Formula; Symmetry; System; Functional; Remark; Result
bare NiAl(110); -; "C atom (bonded to H and 2 C; one of 5 alike) of intact adsorbed aniline, coverage 1.08 per nm²"; r2SCAN+rVV10; -; "C–H bond length 1.08 Å; bond distance R(C–C) 1.39 Å; Δz above the uppermost heavy atom of the adsorbate-free surface 3.6 Å"
breaking of the Hf-O bond by H₃PO₄(aq) in hafnium silicate modeled as the cluster Hf(OH)₃-OSi(OH)₃; -; with 3 more explicit water molecules and 1 mol dm⁻³ etchant, entering group attaches to the metal first, not the most favourable route found; PBE0-D3(BJ)/SMD//B3LYP-D4; "this method missed its lab check; the metal has fewer neighbors than in many solids, so may react far more easily than its film; the metal may hold too few waters; ωB97M-V's barriers on metals are below measured ones; forms with a further bridge, which can be much lower, were left out"; effective activation Gibbs energy at 25 °C (maximum rise above the lowest preceding minimum, reactants included) 58.7 kJ/mol
NbAl₃; I4/mmm; Ru dopant on a Nb site, tetragonal D0_22-ordered, space group I4/mmm (No. 139); DFT (r2SCAN); -; "defect relaxation volume (256-site supercell) -5.7 Å3; nearest defect atom–Al distance 2.60 Å; off-center displacement of the Ru defect atom 0.10 Å; Bader charge of the Ru defect atom -2.56 e"
organosilicate glass (SiCOH) with one methyl group to each Si (modelled as Si22C22O33H66); -; reaction Si-CH3 + NH3 → Si-NH2 + CH4 of one molecule with one Si-CH3 bond, at one 1.84 Å bond picked as typical, with the attacked Si bonded to 3 O and 1 C, and the leaving C to 3 H and 1 Si at angles of 109°, 111° and 113° to the bond; PBE0-D3(BJ) on r2SCAN+rVV10 geometries; the glass is a bond-switching model; "calculated zone-center band gap of the bare supercell before adding the molecule 7.66 eV; calculated Γ-point band gap of the supercell in the pre-reaction complex 7.30 eV; calculated transition-state band gap at Γ 5.53 eV; calculated Γ–Γ gap of the periodic cell in the product configuration 7.33 eV"
ZnH⁻ + Br dissociation channel of electron attachment to an isolated ZnHBr molecule; -; -; r2SCAN-D4//ωB97X-D3(BJ); not checked against measurements; 0 K thermochemical threshold energy 3.33 eV
Si-I; -; Co on a lattice site, spin-polarized, total moment 1 μB at charge state 0 and 2 μB at charge state -1; HSE06 + one-dimensional multiphonon theory; "may be a broken-symmetry spin state; from an extrapolated curve; other routes probably dominate; such values missed their lab check badly, and real capture can be far faster"; "direct multiphonon hole capture cross-section at 150 K, charge state -1 1.2e-20 cm²; direct multiphonon hole capture cross-section at 450 K, charge state -1 2.7e-17 cm²; nonradiative hole capture coefficient at 300 K, direct multiphonon emission, for a centre initially in charge state -1 2.5e-11 cm³/s; apparent activation energy Eσ for hole capture at charge -1, from the cross-section near 300 K 0.19 eV"
2H-WSe₂; -; Ni dopant on a W site; hybrid DFT (HSE06); "a charge may not be stable; this method missed its lab check"; "maximum stable charge state 1 e; lowest stable charge state q -2 e"
cubic BAs; F4̄3m; C dopant on a B site, 1E20 defects/cc, defect charge +1, free-carrier scattering off; r2SCAN + T-matrix and Boltzmann transport; this method missed its lab check on dopants that give free carriers; "mean defect-induced phonon scattering rate at 1.5 THz 0.0048 ns⁻¹; mean defect-induced phonon scattering rate at 2 THz 0.019 ns⁻¹; mean defect-induced phonon scattering rate at 3 THz 0.14 ns⁻¹; mean defect-induced phonon scattering rate at 4 THz 0.81 ns⁻¹; mean defect-induced phonon scattering rate at 6 THz 6.1 ns⁻¹; mean defect-induced phonon scattering rate at 8 THz 6.7 ns⁻¹"
Ca-Hf co-doped wurtzite GaN with 16.7% Ca and 16.7% Hf on the cation sites; -; (0001) layer biaxially strained by 0%, one Ga₃₂Ca₈Hf₈N₄₈ quasirandom cell, no configurational averaging; r2SCAN+rVV10; the same calculation in HSE06 missed its lab check; calculated bandgap energy (counting any defect levels) 1.67 eV
oxygen vacancy near the a-HfO₂/a-InGaZnO₄ interface; -; 0.7 Å into the amorphous HfO2 from interface 2, total charge +2, reaction: H in the O vacancy + H on a nearby anion → the vacancy + H2; HISS; "one path at one site in one model; the reactants have a lower arrangement; not checked against measurements"; "energy barrier from the initial state to the transition state 0.51 eV; energy of reaction (final minus initial state) 0.13 eV"
the reaction CF3C(O)CC(CF3)O* → CF2C(O)CC(CF3)O* + F* on Al-terminated θ-CuAl2(001); -; -; rev-vdW-DF2; not checked against measurements; surface reaction energy ΔE, each adsorbate in its own cell -1.61 eV
the gas-phase protolysis MoO2Br2 + (CH3)2NNH2 → MoO2(CH3N(CH3)NH)Br + HBr; -; -; r2SCAN-D4//ωB97X-D3(BJ); the same calculation in ωB97M-V missed its lab check on transition metals' reaction enthalpies; ΔH of reaction at 298 K 3.7 kJ/mol
the gas-phase dissociative ionization e⁻ + SnH2(py) → SnH(py) + H⁺ + 2 e⁻; -; py: pyridine; PBE0-D3(BJ)//ωB97X-D3(BJ); not checked against measurements; 0 K thermochemical threshold energy 16.20 eV
CH₃NH₂ adsorbed on the Al/Ir-terminated IrAl(110) surface; -; -; rev-vdW-DF2; -; "closest N(ads)–Ir(surf) contact 2.21 Å; C–H bond length in the adsorbate 1.10 Å; C–N bond length in the adsorbate 1.48 Å; N–H bond length in the adsorbate 1.03 Å"
gas-phase reaction AlBr3 + HF → AlFBr2 + HBr; -; -; PBE0-D3(BJ); "not checked against measurements; the saddle lies below the separated products; the reactants first form a complex; the barrier from the reactants' complex may be much higher"; "single-step enthalpy of the transition state relative to separated reactants at 298 K -38.8 kJ/mol; Eyring activation entropy of one step at 298 K and 1 bar, with separated reactants as reference -135 J/(mol K)"
monoclinic ZrO₂, space group P21/c, with Si substituted on 6.25% of the cation sublattice; -; epitaxially strained to the (001) plane of the polar phase at -1% biaxial strain, in its own lowest-energy orientation, single Zr₃₀Si₂O₆₄ SQS; r2SCAN+rVV10; "not checked against measurements; the monoclinic phase is strongly distorted"; total energy difference with respect to the Pca2_1 ferroelectric film -15.9 meV per formula unit
amorphous InGaZnO4 (cooled at 270 K/ps); -; "O atom (bonded to 2 In, 1 Ga and 1 Zn; to 2 In and 1 Ga without the defect; 2.79 Å from the defect) at an O vacancy holding one H (charge -1; as H on metal; the missing O was bonded to 1 In, 1 Ga and 1 Zn; nearest metals Zn at 1.6 Å, In at 2.0 Å, Ga at 2.5 Å, Zn at 3.1 Å and Zn at 3.5 Å)"; HSE06 on r2SCAN geometries; "such values missed their lab check; a learned potential made the glass; it may ionize in a larger cell; metals trap two of the electrons, and in HSE06 such forms are almost never as stable as charge +1; includes a lasting rearrangement of the glass"; ¹⁷O quadrupolar coupling constant C_Q 4.04 MHz
gaseous MnOCl; -; name: chlorooxomanganese; PBE0-D3(BJ)//ωB97X-D3(BJ); not checked against measurements; "first vertical ionization energy 10.33 eV; vertical EA 2.41 eV; adiabatic electron affinity 2.57 eV; first VDE of the corresponding monoanion 2.74 eV"
W; Im-3m; -; RPBE on rescaled r2SCAN geometries; -; DOS_bulk(EF) 0.428 states/(eV atom)
amorphous In-Zn oxide (In:Zn = 1:3); -; "Zn atom (bonded to 5 O; 3.17 Å from the defect) at an O vacancy holding one H (charge +1; as H on metal; the missing O was bonded to 2 In and 2 Zn; nearest metals In at 2.1 Å, Zn at 2.2 Å, In at 2.5 Å, Zn at 2.7 Å and Zn at 2.7 Å)"; HSE06 on r2SCAN geometries; "such values missed their lab check; a learned potential made the glass"; C_Q(⁶⁷Zn) 21.8 MHz
gallium- and scandium-doped Pca2_1 ZrO₂ with the two dopants on 3.12% and 3.12% of the cation sites respectively and 1.56% of the O sites vacant for charge compensation; -; σ = 0, single SQS configuration, Zr₃₀GaScO₆₃; HSE06 on r2SCAN+rVV10 geometries; not checked against measurements; calculated bandgap energy (counting any defect levels) 5.07 eV
NiZr₂P; P2₁/m; at the r2SCAN equilibrium geometry, lattice constants ordered b < a < c; r2SCAN with spin–orbit coupling; -; ⟨vF⟩ 3.54 ×10⁵ m/s
Al-doped 3C-SiC (F-43m) with 3.12% of the Si sites substituted (1.5×10²¹ cm⁻³); -; neutral dopants in a periodic supercell, undoped r2SCAN lattice parameters, without SOC; HSE06 on r2SCAN geometries; not checked against measurements; "EF depth below EV (undoped host in the RBA, same hole density p) 0.164 eV; g(EF) of the undoped host in the rigid-band model at equal hole concentration 1.3e+22 per eV per cm³"
3C-SiC; -; missing Si atom adjacent to the H interstitial, 3C polytype, charge -1, spin 1, about C3v symmetry, nucleus: C with 1 H at 1.10 Å and 3 Si at 1.86 Å, 3.31 Å from the atom with the most spin; PBEsol on HSE06 geometries; -; "A_iso(¹³C) -3.10 MHz; b(¹³C) (where A∥ = a + 2b) -0.14 MHz; site spin magnetisation (Voronoi-cell integration) 0.009 electrons"
a-SiO₂ with an OH site density of 4.1 sites/nm²; -; "reaction [C2H3O2]* + HfCl4 → Cl* + [C2H3O2]HfCl3 at a full inhibitor layer of acetic acid (bound by AcOH + OH* → C2H3O2* + H2O; 3.4 per nm²), supercell area of 1.45 nm²"; ωB97M-V//r2SCAN+rVV10; "not checked against measurements; one patch of a glass that a learned potential made; the separated products may be too high; the slab has a lower form"; ΔEr for non-interacting reactants going to non-interacting products 0.10 eV
Ti(cyclo[CCHCHCHCH])Cp adsorbed on N/Ti-terminated TiN(100); -; -; rev-vdW-DF2; -; "closest Ti(ads)–N(surf) contact 2.25 Å; d_min(Ti_ads-Ti_surf) 3.23 Å; closest C(ads)–Ti(surf) contact 2.11 Å; closest H(ads)–Ti(surf) contact 2.11 Å; longest Ti-C bond length in the adsorbate 2.50 Å; max. C-C bond length (adsorbate) 1.44 Å"
monoclinic ZrO₂; -; S dopant on an O site, charge +2, on the O site with 3 Zr at 2.05 to 2.16 Å, atom: S with 1 O at 1.70 Å and 4 Zr at 2.52 to 3.33 Å, part of the defect; r2SCAN ΔSCF; such values missed their lab check, which had only other elements; "S 2p core-level shift with respect to S_O in the 0 charge state 3.04 eV; S 2p BE shift due to initial-state effects, relative to the S-on-O defect at q = 0 2.92 eV; final-state relaxation contribution to the S 2p BE shift (reference: S on the O sublattice at charge 0) 0.12 eV"
amorphous indium zinc oxide with an atomic In:Zn ratio of 1:1; -; "O atom (of a hydroxyl; neighbours Zn at 2.13 Å (which has 4 O), In at 2.19 Å (6 O), In at 2.20 Å (6 O); H at 1.010 Å; 1.01 Å from the defect) at interstitial H (charge +1; as a hydroxyl; nearest metals Zn at 2.4 Å, Zn at 2.6 Å, In at 2.6 Å, In at 2.8 Å and In at 3.0 Å)"; HSE06 ΔSCF on r2SCAN geometries; "a learned potential made the glass; without the cell's charged background, about 0.2 eV higher per unit of positive charge"; oxygen 1s core-level binding energy minus its mean value in the film without defects 1.41 eV
a Si vacancy near the interface of SiO2 on the polar faces of 4H-SiC; -; 5.8 Å into the 4H-SiC from interface 1, the Si face, (0001), of 4H-SiC against SiO2, at a site bonded to 4 C; hybrid DFT (HSE06); "one site in one model; the defect moves or rebonds away from this site; this method missed its lab check; includes rebonding"; total mass-weighted displacement, 0/-2 11.0 amu^½ Å
dissociative electron attachment to gas-phase Cu(OAc) giving Cu⁻ + OAc; -; -; ωB97M-V//ωB97X-D3(BJ); not checked against measurements; 0 K thermochemical threshold energy 2.48 eV
reaction OsOCl₂(g) → OsCl₂(g) + O(g); -; -; ωB97M-V//ωB97X-D3(BJ); not checked against measurements; BDE at 0 K 5.39 eV
pseudomorphic Ru on V(100); -; -; DFT (PBEsol); the same calculation in r2SCAN+rVV10 missed its lab check on wetting; "energy change per atom on transferring metal from its unstrained bulk to monolayer 1 (negative when it wets) -0.67 eV; formation energy per atom of monolayer 2 relative to the unstrained bulk metal 1.08 eV; formation energy per atom of monolayer 3 relative to the unstrained bulk metal 0.24 eV; areal energy cost of depositing the first monolayer from the bulk metal (negative if favorable) -1.22 J/m²; binding energy per atom of the first monolayer relative to free atoms (positive = bound) 8.44 eV; E_buried − E_overlayer per film atom, for the first monolayer under the top substrate layer 0.06 eV"